Computed values

r2SCAN with semicore states predicts that an O atom (bonded to 1 In, 1 Ga and 1 Zn at 1.83 to 2.17 Å) in a-InGaZnO4 cooled at a rate of 270 × 10¹² K/s (melt-quench model no. 1, without defects) (remark: such values missed their lab check; a learned potential made the glass) has a C_Q(¹⁷O) of 3.75 MHz.
DFT-r2SCAN predicts that an O atom (bonded to 4 Ga; 2.81 Å from the defect) at an O vacancy holding two H (charge 0; as two H on metals; the missing O was bonded to 3 Ga; nearest metals Ga at 1.8 Å, Ga at 2.0 Å, Ga at 2.4 Å, Ga at 2.8 Å and Zn at 3.2 Å) in a-InGaZnO (In:Ga:Zn = 1:4:1) (remark: such values missed their lab check; a learned potential made the glass) has a C_Q(¹⁷O) of 2.55 MHz and an asymmetry parameter of the nuclear quadrupole interaction of 0.86.
HSE06 on r2SCAN geometries predicts that an O atom (bonded to 1 In, 1 Ga and 1 Zn; 3.56 Å from the defect) at interstitial H (charge +1; as a hydroxyl; nearest metals Zn at 2.5 Å, In at 2.7 Å, Zn at 2.8 Å, Ga at 3.0 Å and Zn at 3.0 Å) in a-InGaZnO (In:Ga:Zn = 1:3:2) (remark: such values missed their lab check; a learned potential made the glass) has a C_Q(¹⁷O) of 3.64 MHz.
DFT-r2SCAN gives an O atom (bonded to 3 In; to 4 In without the defect; 3.93 Å from the defect) at an O vacancy (charge +2; the missing O was bonded to 2 In and 1 Ga; nearest metals In at 2.0 Å, In at 2.2 Å, Ga at 2.3 Å, In at 3.6 Å and Zn at 3.8 Å) in a-InGaZnO (In:Ga:Zn = 10:1:1) (remark: such values missed their lab check; a learned potential made the glass; includes a lasting rearrangement of the glass) a C_Q(¹⁷O) of 3.73 MHz and an asymmetry parameter of the nuclear quadrupole interaction of 0.13.
LAK on r2SCAN geometries gives an O atom (bonded to 2 In, 1 Ga and 1 Zn; 2.85 Å from the defect) at an O vacancy holding one H (charge +1; as H on metal; the missing O was bonded to 1 In, 1 Ga and 2 Zn; nearest metals Ga at 1.7 Å, Zn at 2.1 Å, In at 2.5 Å, Zn at 2.8 Å and Zn at 3.5 Å) in a-InGaZnO (In:Ga:Zn = 4:2:3) (remark: such values missed their lab check; a learned potential made the glass; the sign means little, as η is near 1) a C_Q(¹⁷O) of 2.80 MHz.
DFT-r2SCAN predicts that an O atom (bonded to 2 Ga and 2 Zn; 3.23 Å from the defect) at interstitial H (charge +1; as a hydroxyl; nearest metals Zn at 2.4 Å, Zn at 2.5 Å, Zn at 2.7 Å, Ga at 2.9 Å and In at 2.9 Å) in a-InGaZnO (In:Ga:Zn = 1:3:6) (remark: such values missed their lab check; a learned potential made the glass) has a C_Q(¹⁷O) of 2.68 MHz and an asymmetry parameter of the nuclear quadrupole interaction of 0.57.
DFT-r2SCAN predicts that an O atom (bonded to 2 Ga and 2 Zn; 2.72 Å from the defect) at an O vacancy holding two H (charge +2; as one H on metal and a hydroxyl; the missing O was bonded to 1 In, 1 Ga and 2 Zn; nearest metals In at 1.8 Å, Zn at 2.0 Å, Zn at 2.2 Å, Ga at 2.4 Å and Zn at 3.6 Å) in amorphous In-Ga-Zn oxide (In:Ga:Zn = 2:1:1) (remark: such values missed their lab check; a learned potential made the glass) has a C_Q(¹⁷O) of 3.99 MHz and an asymmetry parameter of the nuclear quadrupole interaction of 0.58.
LAK on r2SCAN geometries gives an O atom (bonded to 4 In; to 3 In without the defect; 3.56 Å from the defect) at an O vacancy (charge +2; the missing O was bonded to 3 In and 1 Zn; nearest metals Zn at 2.1 Å, In at 2.4 Å, In at 2.7 Å, In at 2.8 Å and Ga at 3.2 Å) in amorphous In-Ga-Zn oxide (In:Ga:Zn = 4:1:1) (remark: such values missed their lab check; a learned potential made the glass; includes a lasting rearrangement of the glass) a C_Q(¹⁷O) of -1.25 MHz.
LAK on r2SCAN geometries gives an O atom (bonded to 3 In; 3.15 Å from the defect) at an O vacancy holding two H (charge +2; as one H on metal and a hydroxyl; the missing O was bonded to 4 In; nearest metals In at 2.0 Å, In at 2.3 Å, In at 2.4 Å, In at 3.0 Å and In at 3.7 Å) in am-In2O3 (remark: such values missed their lab check; a learned potential made the glass) a C_Q(¹⁷O) of 3.99 MHz.